Calculations on Cu substituting for Si at the (114)[1-10] symmetric tilt grain boundary in C11b WSi2 (substituting for Si 0.7 Å from the boundary plane, one solute atom per 0.82 nm²) with r²SCAN (remark: not checked against measurements) yield a segregation energy from a substitutional site in bulk WSi2 (negative if bound) of -0.87 eV.